{"formula": "ferroelectric o-phase (Pca21) Hf₀.₅Zr₀.₅O₂ (001) layer between two grounded Mo (110) contacts", "case": "film thickness 8 cation layers, ordered cations, bcc Mo constrained to the film's in-plane lattice, abrupt junctions, one domain, P vs. cubic fluorite, top interface fully Y-substituted in its last cation plane and deficient by 1/2 O per cation of that plane, P towards the substituted interface", "xc": "r2SCAN+rVV10", "remark": "not checked against measurements", "out-of-plane electric field in the film (negative if it opposes the polarization) [MV/cm]": -3.5}
{"formula": "reaction Ti(CH3CH(CH3)O)3(CH3C(CH3)O)* → Ti(CH3CH(CH3)O)3* + CH3C(CH3)O* on Si-terminated C49-TiSi2(021) (axes a < c < b)", "xc": "harmonic transition-state theory on RPBE//rev-vdW-DF2", "remark": "the surface itself rearranges; the barrier may be too low, as DFT didn't follow the whole path", "log10 of the backward rate constant in s⁻¹ (300 °C, per site at unit coverages)": -1.7}
{"formula": "amorphous InGaZnO4 of low density (5.53 g/cm³)", "case": "O atom (bonded to 3 Ga; to 4 Ga without the defect; 2.21 Å from the defect) at an O vacancy (charge +2; the missing O was bonded to 3 Ga and 1 Zn; nearest metals Ga at 2.1 Å, Zn at 2.3 Å, Ga at 2.4 Å, Ga at 2.4 Å and Ga at 3.1 Å)", "xc": "HSE06 on r2SCAN geometries", "remark": "such values missed their lab check; a learned potential made the glass", "quadrupole coupling C_Q of ¹⁷O [MHz]": 5.24}
{"formula": "gas-phase dissociative electron attachment e⁻ + CF3C≡CH → CF3⁻ + C2H", "case": "parent molecule: 3,3,3-trifluoropropyne", "xc": "B2GP-PLYP-D3(BJ)//ωB97X-D3(BJ)", "remark": "not checked against measurements", "thermochemical threshold energy at 0 K [eV]": 3.74}
{"formula": "bare monoclinic HfO₂(-111) substrate", "case": "ordered monolayer of the thiol C10H5F17S (R-SH → RS* + H*, R = 1H,1H,2H,2H-perfluorodecyl, H* on a surface anion), Γ = 2.29 molecules nm⁻², 1/cell", "xc": "optB88-vdW on rev-vdW-DF2 geometries", "remark": "this kind of calculation missed its lab check; such changes were mostly too negative", "change in work function on coating (the step in the vacuum level, with no band bending) [eV]": -0.39}
{"formula": "MgCl2(10-14)", "case": "reaction Mg(CF3COO)* + Cl* → Mg vacancy + MgCl(CF3COO)(g) at a top Mg atom (originally bonded to 5 Cl), 1.56 nm² cell", "xc": "HSE06-D3(BJ)//r2SCAN+rVV10", "remark": "not checked against measurements", "desorption energy of the etch product [eV]": 3.31}
{"formula": "interstitial O near the interface of HfO2/SiO2 on Si(001)", "case": "1.1 Å into the amorphous SiO2 from interface 1, the upper (001) face of Si against SiO2, bonded to 2 Si at charge 0, bonded to 2 Si at charge -2", "xc": "HSE06", "remark": "one site in one model; the defect moves or rebonds away from this site; not converged with the cell's size; its depth differs with its charge; this method missed its lab check", "transition level above valence band of Si (0/-2) [eV]": 1.02, "transition level below conduction band of Si (0/-2) [eV]": 0.11, "transition level above valence band of amorphous SiO2 (0/-2) [eV]": 4.89, "transition level below conduction band of amorphous SiO2 (0/-2) [eV]": 2.58, "transition level above valence band of amorphous HfO2 (0/-2) [eV]": 4.22, "transition level below conduction band of amorphous HfO2 (0/-2) [eV]": 1.34}
{"formula": "H-terminated Si(100)-(2×1) (one H per dimer atom)", "case": "etch step (*Si)2(*SiH)Si(OCH3) + H2O(g) → (*Si)2Si(OCH3)(OH) + *SiH2 (H2O breaking the Si-Si dimer bond), supercell cross-section 1.18 nm²", "xc": "r2SCAN+rVV10", "zero-point correction to the activation barrier (from the adsorbed state) [eV]": -0.05, "zero-point correction to the transition-state energy (relative to the separated reactants) [eV]": 0.03, "zero-point correction to the adsorption energy before reaction [eV]": 0.08, "zero-point correction to the reaction energy (from the separated reactants to the product) [eV]": 0.02}
{"formula": "electron-impact dissociative attachment of AlH(OSiH₃) gas forming Al(OSiH₃) and H⁻", "xc": "B2GP-PLYP-D3(BJ)//ωB97X-D3(BJ)", "remark": "not checked against measurements", "thermochemical threshold energy at 0 K [eV]": 0.89}
{"formula": "(0001)-oriented β-Si₃N₄ with 6.0 NH₂ and 6.0 NH surface species per nm²", "case": "band of the N-H stretch of weakly hydrogen-bonded NH bonded to two Si (mixed with the N-H stretch of hydrogen-bonded NH bonded to two Si; one mode per cell) at the reacting site after the step Mo(CO)6 → Mo(CO)5* + CO, supercell cross-section 1.5 nm²", "xc": "r2SCAN+rVV10", "remark": "such values missed their lab check in r2SCAN+rVV10; the product may have lower forms; rough for a hydrogen-bonded group", "anharmonic wavenumber (Morse estimate) [cm-1]": 3302}
{"formula": "hydroxylated α-Al₂O₃(0001) (15.3 bridging OH/nm²)", "case": "band of the Mo-O stretch of O bonded to Al and Mo (one mode per cell) at the reacting site before the step O-MoF5* + H2O → O-MoF4(OH)* + HF (earlier: MoF6 binds at O-H and loses F as HF), supercell cross-section 1.4 nm²", "xc": "r2SCAN+rVV10", "remark": "not checked against measurements", "infrared intensity (per cell, field normal to the surface) [km/mol]": 160}
{"formula": "surface decomposition of SiF₂N(CH₃)₂* to SiFN(CH₃)₂* + F* on the Si termination of tetragonal-phase WSi₂(112)", "xc": "r2SCAN+rVV10//rev-vdW-DF2", "remark": "not checked against measurements", "reaction energy (each species adsorbed separately) [eV]": 0.37}
{"formula": "an extra Ru atom in amorphous La2Si2O7", "case": "mean over cells' lowest sites", "xc": "r2SCAN+rVV10 on r2SCAN geometries", "remark": "not checked against measurements; a learned potential made the glass", "transition level above valence band (+4/+3) [eV]": 1.00, "transition level above valence band (+3/+2) [eV]": 1.59, "transition level above valence band (+2/+1) [eV]": 2.56, "transition level above valence band (+1/0) [eV]": 2.82, "transition level above valence band (0/-1) [eV]": 3.60}
{"formula": "hydrogen interstitial (H_i) in amorphous In-Zn oxide with In:Zn = 1:3", "case": "153-atom model no. 1, EF = E_CBM, chemical potential from ½H₂", "xc": "HISS", "remark": "a learned potential made the glass; the activation energy is too high, to judge by measurements", "lowest formation energy plus long-range migration barrier (charge +1) [eV]": 0.39}
{"formula": "YAl₃N₄ (yttrium aluminum nitride)", "sg": "No. 8", "case": "copper substituting for aluminum, atomically ordered alloy, substitution at the 2a Wyckoff site, 4 neighbouring N atoms, average site–N distance 1.96 Å", "xc": "DD-RSH-CAM", "remark": "less sure for a partly filled d or f shell; the carriers may be the host's own; a charge may not be stable; this method missed its lab check", "transition level above valence band (+4/+3) [eV]": 0.53, "transition level below conduction band (+4/+3) [eV]": 3.74}
{"formula": "Cl atom loss from gas-phase MoF₄Cl₂⁻ to give MoF₄Cl⁻", "xc": "ωB97M-V//ωB97X-D3(BJ)", "remark": "not checked against measurements", "dissociation energy at 0 K [eV]": 2.64}
{"formula": "surface reaction HF_ads + O_ads → OH_ads + F_ads on Ir(211)", "xc": "rev-vdW-DF2", "F-H distance in the transition state (breaking bond) [Å]": 1.09, "H-O distance in the transition state (forming bond) [Å]": 1.32, "magnitude of the transition state's imaginary frequency (rigid slab) [cm-1]": 347, "net Bader charge on the adsorbate in the transition state [e]": -0.90, "zero-point correction to the forward barrier [eV]": -0.03}
{"formula": "cubic zinc-blende Al₀.₈₃Sc₀.₁₇N with 2.08% of the cations substituted by La", "case": "zero stress, one Al₃₉Sc₈LaN₄₈ special quasirandom structure (SQS)", "xc": "r2SCAN", "remark": "not checked against measurements", "energy relative to the wurtzite phase [meV per formula unit]": 74.5}
{"formula": "Pt(111) with a single Pt adatom", "xc": "PBEsol", "remark": "the same calculation in r2SCAN+rVV10 missed its lab check on barriers", "hopping diffusion barrier in the easiest direction [eV]": 0.335}
{"formula": "intermetallic PdBe₅", "sg": "No. 216", "case": "crystal structure from r2SCAN", "xc": "PBEsol + Boltzmann transport with a constant relaxation time", "remark": "the same calculation in r2SCAN missed its lab check on Hall coefficients for a constant mean free path", "ordinary weak-field Hall coefficient at 295 K (negative if electron-like) [×10⁻¹⁰ m³/C]": 22.4}
{"formula": "NH₂/H-terminated AlN(10-10) (one NH₂ on each top-layer Al, one H on each top-layer N)", "case": "surface N atom (bonded to 2 H and Al, and to Hf of the adsorbate; donating an H bond to N; 0.1 Å above the adsorbate-free surface's top heavy atom) beside the adsorbed product of the step N-H* + Hf(NEtMe)4 → N-Hf(NEtMe)3* + HNEtMe, adsorbate coverage of 1.08 per nm²", "xc": "r2SCAN+rVV10", "remark": "the product may have lower forms", "bond length N-H [Å]": 1.02, "bond length N-Al [Å]": 1.88, "bond length N-Hf (to the adsorbate) [Å]": 2.41, "hydrogen-bond length from H to its acceptor (donated to N) [Å]": 2.24}
{"formula": "amorphous SiO₂ surface bearing 4.1 OH groups per nm²", "case": "reaction O-H* + Hf(NMe2)4 → O-Hf(NMe2)3* + HNMe2 (Hf(NMe2)4 = tetrakis(dimethylamido)hafnium) at a full inhibitor layer of trimethoxy(propyl)silane (bound by Si(nPr)(OMe)3 + H* → SiC5H13O2* + CH4O; 2.8 per nm²), less one molecule per cell,, 1.45 nm² periodic slab, gas held at 10 Pa", "xc": "transition-state theory on ωB97M-V//r2SCAN+rVV10", "remark": "not checked against measurements; one patch of a glass that a learned potential made; the slab has a lower form; with estimated vibrations", "Arrhenius activation energy of the reaction from the adsorbed state (250 °C) [eV]": 0.09, "log10 of the rate constant of the reaction from the adsorbed state in s⁻¹ (250 °C)": 10.1, "log10 of the reverse rate constant in s⁻¹ (250 °C)": 0.2, "Arrhenius activation energy of desorption of the gaseous product (250 °C) [eV]": 0.79, "log10 of the rate constant of desorption of the gaseous product in s⁻¹ (250 °C)": 8.2, "log10 of the reaction probability per collision (250 °C)": -0.8}
{"formula": "HF₂⁻ attack on cluster-modeled low-k organosilicate (Si(CH₃)(OH)₂-OH) in water with Si-O bond rupture", "case": "with 3 extra explicit water molecules and 1 M etchant, via an associative route", "xc": "PBE0-D3(BJ)/SMD//B3LYP-D4", "remark": "this method missed its lab check", "Gibbs energy of the reactant complex relative to the separated reactants (25 °C) [kJ/mol]": 6.0, "Gibbs energy of the first transition state relative to the separated reactants (Si-F forms and H transfer, 25 °C) [kJ/mol]": 68.1, "Gibbs energy of the first intermediate relative to the separated reactants (adduct, 25 °C) [kJ/mol]": 46.7, "Gibbs energy of the second transition state relative to the separated reactants (2 H transfers, 25 °C) [kJ/mol]": 53.4, "Gibbs energy of the second intermediate relative to the separated reactants (adduct, 25 °C) [kJ/mol]": 45.9, "Gibbs energy of the third intermediate relative to the separated reactants (adduct, 25 °C) [kJ/mol]": 42.7}
{"formula": "a free-standing (011) film of 6 cation layers cut from polar orthorhombic (Pca21) Hf0.5Zr0.5O2", "case": "polar axis c, Hf and Zr in alternate planes, with 1 × (OH⁻ added on the positive face and H⁺ added on the negative face) per 37 Å² cell", "xc": "one-shot HSE06 on r2SCAN+rVV10 orbitals and geometries", "remark": "not checked against measurements; sensitive to the arrangement of H; the k-mesh can miss a band edge", "electron affinity (from the bulk band edge, polarization's positive face) [eV]": 2.25, "electron affinity (from the bulk band edge, polarization's negative face) [eV]": 1.15}
{"formula": "zinc-blende gallium phosphide", "case": "ruthenium at an interstitial site, μi = μi(pure element) for every species", "xc": "r2SCAN with HSE06 band edges", "remark": "a lower state may be missing; not checked against measurements", "formation energy with Fermi level in mid gap [eV]": 3.06, "most stable charge with Fermi level in mid gap [e]": 0.00}
{"formula": "reaction CuCl* + H* → Cu* + HCl* on Al-terminated θ-CuAl2(001)", "xc": "RPBE//rev-vdW-DF2", "remark": "a lower minimum lies just before the saddle", "activation barrier from the separately adsorbed reactants [eV]": 1.41}
{"formula": "Cu₂O(100) surface bearing 5.6 bridging OH groups per nm², representing the native oxide of copper", "case": "reaction O-H* + Hf(MeCp)2Me(OMe) → O-Hf(MeCp)2(OMe)* + CH4 (Hf(MeCp)2Me(OMe) = methoxo(methyl)bis(methylcyclopentadienyl)hafnium), 1.43 nm² periodic slab, gas held at 10 Pa", "xc": "transition-state theory on HSE06-D3(BJ)//r2SCAN+rVV10", "remark": "r2SCAN+rVV10 missed its lab check on sticking probabilities; with estimated vibrations", "log10 of the rate constant of the reaction from the adsorbed state in s⁻¹ (250 °C)": 3.8}
{"formula": "the gas-phase dissociative electron attachment e⁻ + TiMe2 → TiMe⁻ + CH3", "xc": "B2GP-PLYP-D3(BJ)//ωB97X-D3(BJ)", "remark": "not checked against measurements", "thermochemical threshold energy at 0 K [eV]": 1.96}
{"formula": "amorphous indium gallium oxide with an atomic In:Ga ratio of 1:2", "case": "O atom (bonded to 1 In and 2 Ga; 2.47 Å from the defect) at interstitial H (charge -1; as H on metal; nearest metals In at 1.9 Å, In at 1.9 Å, Ga at 2.7 Å, Ga at 2.8 Å and Ga at 3.3 Å)", "xc": "LAK on r2SCAN geometries", "remark": "such values missed their lab check; a learned potential made the glass; usually not the lowest form at this charge", "quadrupole coupling C_Q of ¹⁷O [MHz]": 5.10}
{"formula": "amorphous 1:3:6 indium-gallium-zinc oxide", "case": "O atom (bonded to 1 Ga and 3 Zn at 1.89 to 2.16 Å), no defects, quench #1", "xc": "r2SCAN", "remark": "such values missed their lab check; a learned potential made the glass", "quadrupole coupling C_Q of ¹⁷O [MHz]": -2.06, "field-gradient asymmetry η": 0.82}
{"formula": "intermetallic La₂MgNi₂", "sg": "No. 127", "case": "crystal structure from r2SCAN", "xc": "HSE06 + Boltzmann transport with a constant relaxation time", "remark": "the same calculation in r2SCAN missed its lab check on Hall coefficients for a constant mean free path", "ordinary weak-field Hall coefficient at 295 K (negative if electron-like) (field along a) [×10⁻¹⁰ m³/C]": -0.286, "ordinary weak-field Hall coefficient at 295 K (negative if electron-like) (field along c) [×10⁻¹⁰ m³/C]": -1.21, "ordinary weak-field Hall coefficient at 295 K (negative if electron-like) (averaged over directions) [×10⁻¹⁰ m³/C]": -0.593}
{"formula": "gas-phase reaction AlCl2(OMe) → AlHCl2 + HCHO", "xc": "CCSD(T)//PBE0-D3(BJ)", "remark": "not checked against measurements; the saddle lies below the separated products", "activation enthalpy at 298 K (one step) [kJ/mol]": 185.1}